DFT results

[rVV10] Sc2H2ClBr3 (space group P3m1), Te substituting for Br (site 3 of 3), 1 in 12 (remark: doubtful: the moment doesn't fit the electron count, so bands are partly filled on this k-mesh): total spin magnetic moment of the cell = 0.778 μ_B, largest atomic spin magnetic moment = 0.370 μ_B
[DFT (PBEsol)] Cr₅BSi₃ (space group #193), substitutional Ti impurity at the Cr site (8-fold site), substituted fraction x = 1/20 (remark: doubtful): total spin magnetic moment of the cell = 6.264 μ_B
[HSE12s] ordered Mg₀.₁₂₅Cd₀.₈₇₅O (space group #156), substitutional Cu impurity at the Cd site (site 2 of 3), substituted fraction x = 1/21 (remark: doubtful): total spin magnetic moment of the cell = 1 μ_B
[r²SCAN+D3(BJ)] ordered AlP₀.₈₇₅As₀.₁₂₅ (space group #38), neutral missing P atom (site 2 of 5), 32 atoms per supercell (remark: doubtful): total spin magnetic moment of the cell = 1 μ_B
[N12] bismuth cuprate (space group #130), substitutional Se impurity at the O site, substituted fraction x = 1/16 (remark: not the ground state; doubtful: the moment doesn't fit the electron count, so bands are partly filled on this k-mesh): total spin magnetic moment of the cell = 3.885 μ_B, largest atomic spin magnetic moment = 0.491 μ_B
[PBEsol+U] Sc₄Ba₃O₉ (space group #166), substitutional Ti impurity at the Sc site (site 2 of 2), substituted fraction x = 1/12: total spin magnetic moment of the cell = 1 μ_B, largest atomic spin magnetic moment = 0.808 μ_B
[DFT (LDA)] BPSe4 (space group I-4), neutral P vacancy, 30-atom cell (remark: doubtful: the moment doesn't fit the electron count, so bands are partly filled on this k-mesh): total spin magnetic moment of the cell = 0.859 μ_B, largest atomic spin magnetic moment = 0.133 μ_B
[DFT (PBEsol)] Al₃GaIn₂N₆ (space group #6), substitutional Si impurity at the N site (site 2 of 6), doped with 8.33% silicon (remark: doubtful): total spin magnetic moment of the cell = 0.500 μ_B, largest atomic spin magnetic moment = 0.124 μ_B
[DFT (PBEsol)] wurtzite-stannite CdCu₂SiS₄, substitutional Rh impurity at the Cd site, substituted fraction x = 1/4: total spin magnetic moment of the cell = 1 μ_B, largest atomic spin magnetic moment = 0.490 μ_B
[DFT (r2SCAN)] LiFeSn2O6 (space group C2/c), Ru substituting for Fe, 1 in 4 (remark: not the ground state): total spin magnetic moment of the cell = 16 μ_B, largest atomic spin magnetic moment = 4.031 μ_B
[DFT (LDA)] AlMnTlF₆ (space group #149), substitutional S impurity at the F site, substituted fraction x = 1/18: total spin magnetic moment of the cell = 14 μ_B, largest atomic spin magnetic moment = 4.856 μ_B
[DFT (r2SCAN)] PdFr₂Br₆ (space group #225), neutral missing Fr atom, 36 atoms per supercell (remark: doubtful): total spin magnetic moment of the cell = 1 μ_B
[DFT (PBEsol)] cubic barium zirconium oxide (space group #221), substitutional Ir impurity at the Zr site, substituted fraction x = 1/8: total spin magnetic moment of the cell = 1 μ_B, largest atomic spin magnetic moment = 0.503 μ_B
[GAM] MnSrF₅ (space group #15), substitutional Br impurity at the F site (site 1 of 3), substituted fraction x = 1/20 (remark: not the ground state): total spin magnetic moment of the cell = 16 μ_B, largest atomic spin magnetic moment = 3.818 μ_B
[mBJ] magnesium orthogermanate (space group #141), substitutional Ni impurity at the Mg site, substituted fraction x = 1/8: total spin magnetic moment of the cell = 2 μ_B, largest atomic spin magnetic moment = 1.779 μ_B, median optical transition energy = 13.34 eV
[DFT (PBEsol)] gamma-nickel, substitutional W, doped with 12.5% tungsten (remark: doubtful): total spin magnetic moment of the cell = 0.766 μ_B, largest atomic spin magnetic moment = 0.387 μ_B
[DFT (PBEsol)] AlSc₂YO₆ (space group #146), substitutional Sn impurity at the Al site, substituted fraction x = 1/4: total spin magnetic moment of the cell = 1 μ_B, largest atomic spin magnetic moment = 0.212 μ_B
[DFT (PBEsol)] RhMoTaTi (space group #216), substitutional Fe impurity at the Mo site, substituted fraction x = 1/8 (remark: doubtful): total spin magnetic moment of the cell = 1.374 μ_B, largest atomic spin magnetic moment = 1.306 μ_B
[r²SCAN+D3(BJ)] SnLiBr₃, neutral missing Li atom in a sheet, 20 atoms per supercell: total spin magnetic moment of the cell = 0.965 μ_B, largest atomic spin magnetic moment = 0.231 μ_B
[rev-vdW-DF2] Ge4Si7C (space group R3), neutral Si vacancy (site 3 of 5), 24-atom cell (remark: doubtful: the moment doesn't fit the electron count, so bands are partly filled on this k-mesh): total spin magnetic moment of the cell = 0.520 μ_B, largest atomic spin magnetic moment = 0.099 μ_B
[DFT (PBEsol)] TaLi₇O₆ (space group #146), substitutional Re impurity at the Ta site, substituted fraction x = 1/4: total spin magnetic moment of the cell = 2 μ_B, largest atomic spin magnetic moment = 1.015 μ_B
[MS1] CuLaBaS₂Se (space group #63), substitutional P impurity at the Se site, substituted fraction x = 1/6: total spin magnetic moment of the cell = 1 μ_B, largest atomic spin magnetic moment = 0.170 μ_B
[DFT (r2SCAN)] CrLaP₂O₈ (space group #147), neutral H at an interstitial site, 36 atoms per supercell: total spin magnetic moment of the cell = 10 μ_B, largest atomic spin magnetic moment = 3.293 μ_B
[vdW-DF-C09] CuSrF₄ (space group #140), substitutional S impurity at the F site, substituted fraction x = 1/16: total spin magnetic moment of the cell = 3 μ_B, largest atomic spin magnetic moment = 0.715 μ_B